Crystal; Space group; Case; Method; Result
MoSi2 (molybdenum disilicide); -; step along [001] on the (110) surface, C11b structure, unreconstructed, one layer high, from the vicinal (210) surface with terraces 6.8 Å wide; PBEsol; "drop in ledge energy per repeat length on geometry optimization 158 meV; number of extra broken bonds per step period relative to the terraces (3.13 Å cutoff) 6; periodicity L along the step direction 7.82 Å; h_step 2.26 Å"
cubic NiAl (nickel monoaluminide); Pm-3m, no. 221; step along [011] on the Al-ended (100) surface, vicinal (5 -1 1), 10.1 Å terraces, step height one layer, no reconstruction, lowest-energy PBEsol edge termination at mid-range μ, minimum edge CN = 7 on Al, Al deficit of 1 per period vs. bulk plus terraces; PBEsol; "drop in ledge energy per repeat length on geometry optimization 188 meV; number of extra broken bonds per step period relative to the terraces (2.98 Å cutoff) 4; periodicity L along the step direction 4.05 Å; h_step 2.86 Å"
hexagonal Ru (ruthenium); P6_3/mmc, no. 194; step along [-12-10] on the (10-10) surface, one-layer step derived from non-reconstructed vicinal (40-41), 16.9 Å terraces capped by a narrowly spaced plane pair, energetically preferred edge termination at the PBEsol level, its lowest-coordination site being Ru with 8 nearest neighbors; PBEsol; "drop in ledge energy per repeat length on geometry optimization 30 meV; number of extra broken bonds per step period relative to the terraces (3.15 Å cutoff) 1; periodicity L along the step direction 2.69 Å; h_step 2.33 Å"
NiSi2 (nickel disilicide); -; B step (close-packed, with a triangular microfacet) on the (111) surface, fluorite structure, unreconstructed, terrace ending in a whole Si-Ni-Si layer, one layer high, from the vicinal (110) surface with terraces 4.4 Å wide, third lowest-energy edge termination in PBEsol at midway chemical potentials, whose least coordinated atom is Si with 3 neighbours, with 1 more Si atom per period than the crystal and its terraces would have; PBEsol; "drop in ledge energy per repeat length on geometry optimization 256 meV; number of extra broken bonds per step period relative to the terraces (2.80 Å cutoff) 5.33; periodicity L along the step direction 3.81 Å; h_step 3.11 Å"